First-principles data

B1 BaSe by r2SCAN and r2SCAN+rVV10 -> highest LO frequency of the IR-active modes 175 1/cm [experiment: zone-centre LO phonon 156 cm⁻¹]
rhombohedral AuRhSe2 in #166 by DFT-r2SCAN -> highest LO frequency of the IR-active modes 286 1/cm